Computed values

| Compound | Symmetry | Functional | Remark | Largest atomic magnetic moment [μ_B] | Spontaneous magnetization [T] | Energy gain of the FM state over the most stable alternative spin configuration [meV per magnetic atom] |
|---|---|---|---|---|---|---|
| VP2O7 | P-1 | r2SCAN+U | the magnetic order is undecided | 0.80 | 0.08 | 0.0 |